Calculated properties

Task: estimate the HSE06 (CP2K, on relaxed structures, mesh: 3, test path: True) result for the B jump across Si(II)-O-Si(IV) bridge no. 21 (bond angle 150°) in model B of the SiO2/Si(001) interface.
Answer: energy barrier for the hop 1.11 eV